CaMnF6 (R-3, no. 148) by TM -> largest local magnetic moment (spin contribution) 2.670 Bohr magnetons
CoVO3 (Cmcm, no. 63) by r2SCAN meta-GGA -> largest local magnetic moment (spin contribution) 2.545 Bohr magnetons
RbIrF6 (rubidium hexafluoroiridate(V)) (R-3m, no. 166) by LAK -> largest local magnetic moment (spin contribution) 1.404 Bohr magnetons
BaFeRuO6 (P312) by LAK -> largest local magnetic moment (spin contribution) 2.787 Bohr magnetons, E_mix (ref. BaRu2O6 and BaFe2O6, both P-31m) -28.93 meV atom⁻¹